{"formula": "Na4CuPu3S8", "sg": "No. 166", "xc": "r²SCAN", "magnetic moment [μB/atom]": 0.8}
{"formula": "Ti6Nb2Mo", "sg": "No. 164", "xc": "r²SCAN", "magnetic moment [μB/atom]": 0.5}